{"compound": "Y2SSeH2", "space_group": "P-3m1", "method": "WC", "mean electron mass [m_e]": 0.28}
{"compound": "PdPt3O2Cl4", "space_group": "C2/m", "method": "r2SCAN", "mean electron mass [m_e]": 1.39}
{"compound": "thallium gallium disulfide", "space_group": "I222", "method": "PBEsol", "mean electron mass [m_e]": 0.31}
{"compound": "Tl2ZrBr6", "space_group": "R-3", "method": "r2SCAN+rVV10", "mean electron mass [m_e]": 1.54}
{"compound": "Mg2AgGaS4", "space_group": "I-42m", "method": "LDA", "mean electron mass [m_e]": 0.20}
{"compound": "BeZn3Te3S", "space_group": "R3m", "method": "PBEsol", "mean electron mass [m_e]": 0.24}
{"compound": "Y3Sc2InN6", "space_group": "C2/m", "method": "TM", "remark": "doubtful", "mean electron mass [m_e]": 0.31}
{"compound": "Mg2Zn3S4Se", "space_group": "Cm", "method": "HISS+SOC", "mean electron mass [m_e]": 0.22}
{"compound": "ScInTe3", "space_group": "Cmc21", "system": "freestanding sheet, 2 layers", "method": "r2SCAN+rVV10", "mean electron mass [m_e]": 0.32}
{"compound": "SrCuBiS3", "space_group": "P21/m", "method": "PBEsol", "remark": "doubtful", "mean electron mass [m_e]": 0.48}
{"compound": "MgCd2ZnTeS3", "space_group": "Cm", "method": "LDA", "mean electron mass [m_e]": 0.15}
{"compound": "Janus SnSSe", "space_group": "P3m1", "system": "sheet, 1 layer", "method": "r2SCAN+D3(BJ)", "mean electron mass [m_e]": 0.34}
{"compound": "Ga5PAs3Sb", "space_group": "Imm2", "method": "r2SCAN+D3(BJ)", "mean electron mass [m_e]": 0.06}
{"compound": "SnGeSe2S2", "space_group": "P1", "method": "LDA", "remark": "doubtful", "mean electron mass [m_e]": 0.64}
{"compound": "In2Ga2BAs5", "space_group": "I-4m2", "method": "r2SCAN+D3(BJ)", "remark": "doubtful: the gap is so narrow that the bands may be inverted", "mean electron mass [m_e]": 0.04}
{"compound": "RbCuH2", "space_group": "Fd-3m", "method": "PBEsol", "mean electron mass [m_e]": 0.23}
{"compound": "In2Al2Te5S", "space_group": "Cm", "method": "r2SCAN+D3(BJ)", "mean electron mass [m_e]": 0.55}
{"compound": "ZrPt2S2Se4", "space_group": "Cm", "system": "freestanding sheet, 4 layers", "method": "r2SCAN+D3(BJ)", "mean electron mass [m_e]": 0.48}
{"compound": "Hf3ZrN4O2", "space_group": "Amm2", "method": "r2SCAN", "remark": "doubtful", "mean electron mass [m_e]": 0.35}
{"compound": "Ga2TeSe", "space_group": "C2/m", "system": "freestanding sheet, 3 layers", "method": "HSE12", "remark": "doubtful", "mean electron mass [m_e]": 0.21}
{"compound": "Mg2Cd3Se2Te3", "space_group": "Imm2", "method": "PBEsol", "mean electron mass [m_e]": 0.11}
{"compound": "In2Ga2S3Se", "space_group": "Cm", "method": "r2SCAN+D3(BJ)", "mean electron mass [m_e]": 0.19}
{"compound": "Ga2TeS4", "space_group": "C2/m", "method": "LDA", "mean electron mass [m_e]": 0.36}
{"compound": "Nb4Co4Si3Ge", "space_group": "P-43m", "method": "HSEsol", "mean electron mass [m_e]": 0.24}
{"compound": "YScTe3", "space_group": "P21/m", "method": "optPBE-vdW", "remark": "doubtful", "mean electron mass [m_e]": 0.64}
{"compound": "GeBiTe3", "space_group": "P-31m", "method": "HSE06+D3(BJ)", "mean electron mass [m_e]": 0.14}
{"compound": "CsHgBrICl", "space_group": "P21/m", "method": "r2SCAN", "mean electron mass [m_e]": 0.55}
{"compound": "Ag2Ga2SeTe3", "space_group": "C2", "method": "r2SCAN", "mean electron mass [m_e]": 0.08}
{"compound": "Mg3Te2Se", "space_group": "Immm", "method": "MS-B86bl", "remark": "doubtful", "mean electron mass [m_e]": 0.24}
{"compound": "Ag2InBS4", "space_group": "I-4", "method": "r2SCAN+D4", "mean electron mass [m_e]": 0.20}
{"compound": "AgP2BiSe6", "space_group": "R-3", "system": "freestanding sheet, 2 layers", "method": "rev-vdW-DF2", "mean electron mass [m_e]": 0.19}
{"compound": "Ta3NbN4O4", "space_group": "C2", "method": "OFR2", "mean electron mass [m_e]": 0.38}